Calculated properties

Formula & Space group & experimental value & Theory & E$_f$ [eV per atom] \\
\hline
chalcopyrite CdGeAs2 & I-42d & formation enthalpy -64.8 kJ/mol & GGA-PBE & -0.1 \\
SiSeS & Ima2 & - & PET-MAD-S 1.6+D3(BJ) (machine-learned potential) & -0.7 \\